First-principles data

Task: estimate the DFT (PBEsol) result for CrFe2 [Fmmm].
Answer: enthalpy of formation 0.0 eV/atom

Task: estimate the HSE06@PBE result for Ca5ZnO6 [P-6m2].
Answer: theoretical band gap 3.8 eV

Q: What does HSE06 hybrid DFT give for MnVO3 [R3c]?
A: The theoretical band gap is 0.0 eV.

Q: What does LDA+U give for SrCaZr2O6 [P4/mmm]?
A: The V/N is 14 Å³ per atom.

Task: estimate the PBE+D3(BJ) result for MgAl2S2Se2 [R-3m].
Answer: ε(0) 9

Q: What does PET-MAD-S 1.6 (machine-learned potential) give for CuAlNBr [I2_12_12_1] (+1.6% biaxial strain in (001), no Poisson relaxation)?
A: The ΔE vs. the undeformed cell is 6.219 meV/atom and the avg. in-plane stress (+ = tension) is 3.667 GPa.

Q: What does optB88-vdW give for TaVC2 [P4/mmm] (in the unit cell of TaNbC2)?
A: The elastic constant C13 is 91.40 GPa, the elastic constant C33 is 410.5 GPa, the elastic constant C44 is 155.1 GPa, the isotropic Poisson ratio (VRH) is 0.186, the vL (polycrystal) is 6.633 km s⁻¹ and the polycrystalline shear wave velocity is 4.120 km s⁻¹.

Q: What does PET-OMat-S+D3(BJ) (machine-learned potential) give for a sheet of In6TeSe3S2?
A: The average in-plane Young's modulus of the sheet is 46.01 N/m.